Simulation summary

Random substitution of nickel by rhodium in cubic NiAl (nickel monoaluminide) (Pm3̄m, No. 221) (11.8 per 100 lattice sites, or 24% of the Ni sites) was studied in PBEsol, where its shortest distance from Rh to the nearest Rh equals 2.87 Å, its shortest distance from Rh to the nearest Ni equals 2.83 Å, its shortest distance from Rh to the nearest Al equals 2.49 Å, its shortest distance from Ni to the nearest Ni equals 2.81 Å, its shortest distance from Ni to the nearest Al equals 2.44 Å and its shortest distance from Al to the nearest Al equals 2.75 Å.